- SrNiCuP2 in I-4m2: r²SCAN calculated density 5.71 g/cm3, energy relative to the most stable decomposition products 51 meV/atom, energy of cohesion 4.16 eV per atom, electronic density of states at the Fermi level N(E_F) 0.30 per eV per atom
- MgGa2GeN4 in Pc: r²SCAN calculated density 5.26 g/cm3, energy relative to the most stable decomposition products 15 meV/atom, energy of cohesion 4.48 eV per atom
- AgPb₂Cu₂V₃O₁₂ in I4₁/acd, tetragonal: r2SCAN+U calculated density 6.38 g/cm3, energy relative to the most stable decomposition products 33 meV/atom
- Ti₄AlSiN₂ in Pmmn, orthorhombic: r²SCAN calculated density 4.53 g/cm3, energy relative to the most stable decomposition products 48 meV/atom, energy of cohesion 5.87 eV per atom, electronic density of states at the Fermi level N(E_F) 0.38 per eV per atom
- Li₂Si₂O₅ in Imm2, orthorhombic: r²SCAN calculated density 2.60 g/cm3, energy relative to the most stable decomposition products 98 meV/atom, energy of cohesion 5.70 eV per atom [experimental value: Li2Si2O5 (phase not stated): density 2.45 g/cm³ (single crystal)]
- BaTiWO₆ in Pmc2₁, orthorhombic: r2SCAN+rVV10 calculated density 6.57 g/cm3, energy relative to the most stable decomposition products 48 meV/atom, energy of cohesion 6.62 eV per atom
- Li₂Zn₃O₄ in I-43m, cubic: r²SCAN calculated density 4.73 g/cm3, energy relative to the most stable decomposition products 19 meV/atom, energy of cohesion 3.85 eV per atom
- SnSe in R-3m, rhombohedral: r2SCAN+rVV10 calculated density 5.71 g/cm3, energy relative to the most stable decomposition products 58 meV/atom, energy of cohesion 3.50 eV per atom [experimental value: SnSe (Pnma): cohesive energy 3.21 eV per atom (heats of formation); SnSe (orthorhombic, Pnma): density 6.18 g/cm³]
- Li3TaO4 in P2/c: r²SCAN calculated density 5.93 g/cm3, energy relative to the most stable decomposition products -25 meV/atom, energy of cohesion 5.72 eV per atom
- Mg₆GeSb in P4/nmm, tetragonal: r²SCAN calculated density 2.99 g/cm3, energy relative to the most stable decomposition products 50 meV/atom, energy of cohesion 2.33 eV per atom, electronic density of states at the Fermi level N(E_F) 0.18 per eV per atom
- Mg2ZnBN3 in P63/mmc: r²SCAN calculated density 3.28 g/cm3, energy relative to the most stable decomposition products 6 meV/atom, energy of cohesion 4.50 eV per atom
- CaNiCo2O6 in P-31m: r2SCAN+rVV10 calculated density 4.69 g/cm3, energy relative to the most stable decomposition products 19 meV/atom, energy of cohesion 5.14 eV per atom